Computed values

| Crystal | Case | Method | Remark | (+2/+1) charge transition level above the VBM of amorphous InGaZnO₄ [eV] | (+1/0) charge transition level above the VBM of amorphous InGaZnO₄ [eV] |
|---|---|---|---|---|---|
| Si vacancy with added 2 H near the interface of amorphous SiO₂ on amorphous InGaZnO₄ | within non-crystalline SiO₂, 1.8 Å from interface no. 1 | HISS | one site in one model; a metastable level in HSE06; includes a wider rearrangement of the stack; the same calculation in HSE06 missed its lab check | 2.04 | 2.01 |